First-principles data

a Ga<sub>5</sub>InP<sub>6</sub>(010) slab (space group Cm, No. 8) (t<sub>film</sub> = 17.5 Å) was studied in HSE06@PBE, where its E<sub>vac</sub> − E<sub>CBM</sub> equals 4.05 eV. a Ge<sub>2</sub>Ru<sub>2</sub>Th(100) slab (space group I4/mmm, No. 139) (t<sub>film</sub> = 6.4 Å) was studied in r2SCAN meta-GGA, where its N(E) within ~0.2 eV of E<sub>F</sub> equals 0.804 states/eV per atom. a BInNSb(11-20) slab (space group P3m1, No. 156) (t<sub>film</sub> = 7.2 Å) was studied in r2SCAN meta-GGA (remark: doubtful: it includes the strain energy of another functional's geometry), where its E<sub>surf</sub> equals 0.32 J m⁻². Experiment gives S2Ta (phase not stated) a formation enthalpy of -84.6 kcal/mol (298 K). Within DFT-LDA, S<sub>2</sub>Ta (space group R-3m, No. 166) (remark: doubtful: it includes the strain energy of another functional's geometry) is found to have a formation enthalpy of -1.20 eV atom⁻¹. Within DFT-LDA, the (110) surface of B2 CoAl (space group Pm-3m) (10.0 Å film) is found to have a vacuum work function of 5.11 eV. a RhRu(001) slab (space group C2/m, No. 12) (t<sub>film</sub> = 16.5 Å) was studied in r2SCAN+rVV10, where its N(E) within ~0.2 eV of E<sub>F</sub> equals 1.216 states/eV per atom. Within PBE+D3(BJ), a sheet of BiSbSeTe2 (space group Pm) (1 layer) is found to have a ⟨d<sub>NN</sub>⟩ of 2.955 Å, a separation of the outermost nuclei along the surface normal of 7.428 Å, an a of 4.205 Å and a cell parameter along the b axis of 7.295 Å. Within DFT (PBE), Al substituting for Ga in PtHg2GaPb2 (space group R-3m) (1 in 4) (remark: doubtful) is found to have a substitution energy E<sub>sub</sub> of 0.15 eV.